Simulation summary

With LAK on r2SCAN geometries, we obtain for an O atom (bonded to 1 Ga and 2 Zn; 3.91 Å from the defect) at an O vacancy (charge +2; the missing O was bonded to 1 In, 1 Ga and 1 Zn; nearest metals Zn at 2.3 Å, Zn at 2.8 Å, Ga at 3.0 Å, Ga at 3.0 Å and In at 3.2 Å) in amorphous phase of InGaZnO4 (3 K/ps quench) (remark: such values missed their lab check; a learned potential made the glass) a ¹⁷O QCC (C_Q) of 3.78 MHz.